Q: What does r2SCAN+rVV10 give for CuS2 (space group No. 113)?
A: The density is 3.91 g/cc, the decomposition energy ΔEd (compound minus competing phases) is 59 meV/atom, the energy of cohesion is 3.58 eV atom⁻¹ and the density of states at the Fermi level is 0.62 per eV per atom.
Experimentally, CuS2 (pyrite type, Pa-3) has a density of 4.24 g/cm³.

Q: What does r²SCAN give for Ba32Y15AgO46(O2)F16 (space group No. 8)?
A: The density is 5.48 g/cc, the decomposition energy ΔEd (compound minus competing phases) is 29 meV/atom and the energy of cohesion is 5.88 eV atom⁻¹.

Task: estimate the r2SCAN+rVV10 result for BaPaW2N6 (space group No. 63).
Answer: density 8.87 g/cc, decomposition energy ΔEd (compound minus competing phases) -82 meV/atom, energy of cohesion 6.66 eV atom⁻¹ and density of states at the Fermi level 0.31 per eV per atom

Task: estimate the r²SCAN result for Ta7CuC8 (space group No. 225).
Answer: density 13.37 g/cc, energy of cohesion 7.93 eV atom⁻¹ and density of states at the Fermi level 0.407 per eV per atom

Q: What does r²SCAN give for Pd5GeTe2 (space group No. 139)?
A: The density is 9.08 g/cc, the energy of cohesion is 3.98 eV atom⁻¹ and the density of states at the Fermi level is 0.378 per eV per atom.

Q: What does r2SCAN+U give for MgWO4 (space group No. 63)?
A: The density is 5.70 g/cc and the decomposition energy ΔEd (compound minus competing phases) is 69 meV/atom.
As measured, MgWO4 (P2/c) has a density of 6.89 g/cm³.

Q: What does r2SCAN+rVV10 give for BaAc5Sb2Te4 (space group No. 123)?
A: The density is 7.30 g/cc, the decomposition energy ΔEd (compound minus competing phases) is 13 meV/atom, the energy of cohesion is 4.85 eV atom⁻¹ and the density of states at the Fermi level is 0.38 per eV per atom.

Q: What does r²SCAN give for Mg2Zr2C (space group No. 164)?
A: The density is 4.05 g/cc, the decomposition energy ΔEd (compound minus competing phases) is -1 meV/atom, the energy of cohesion is 4.93 eV atom⁻¹ and the density of states at the Fermi level is 0.51 per eV per atom.

Q: What does r²SCAN give for TcGe (space group No. 198)?
A: The density is 9.76 g/cc, the decomposition energy ΔEd (compound minus competing phases) is 14 meV/atom, the energy of cohesion is 5.23 eV atom⁻¹ and the density of states at the Fermi level is 0.76 per eV per atom.

Task: estimate the r²SCAN result for SrAlSiN3 (space group No. 9).
Answer: density 4.18 g/cc, decomposition energy ΔEd (compound minus competing phases) 5 meV/atom and energy of cohesion 5.54 eV atom⁻¹
In experiments on SrAlSiN3 (orthorhombic, Cmc21), the density is 4.145 g/cm³ (calculated from X-ray cell).

Q: What does r²SCAN give for FeIr4 (space group I4/m)?
A: The density is 19.76 g/cc, the decomposition energy ΔEd (compound minus competing phases) is 19 meV/atom, the energy of cohesion is 6.71 eV atom⁻¹ and the density of states at the Fermi level is 0.74 per eV per atom.

Q: What does r2SCAN+rVV10 give for MgIn4As4Te (space group No. 164)?
A: The density is 5.21 g/cc, the decomposition energy ΔEd (compound minus competing phases) is 131 meV/atom, the energy of cohesion is 3.08 eV atom⁻¹ and the density of states at the Fermi level is 0.27 per eV per atom.

Q: What does r²SCAN give for Zr19VSb12N3Te (space group No. 149)?
A: The density is 7.67 g/cc, the energy of cohesion is 5.41 eV atom⁻¹ and the density of states at the Fermi level is 0.422 per eV per atom.

Task: estimate the r²SCAN result for NaCa4B3N6 (space group No. 166).
Answer: density 2.54 g/cc, decomposition energy ΔEd (compound minus competing phases) -38 meV/atom and energy of cohesion 5.35 eV atom⁻¹

Q: What does r²SCAN give for HfInB (space group No. 12)?
A: The density is 10.39 g/cc, the energy of cohesion is 5.57 eV atom⁻¹ and the density of states at the Fermi level is 0.45 per eV per atom.

Task: estimate the r2SCAN+U result for MnMoO4 (space group No. 63).
Answer: density 4.22 g/cc and decomposition energy ΔEd (compound minus competing phases) 21 meV/atom
In the lab, MnMoO4 (α, C2/m) shows a density of 4.02 g/cm³.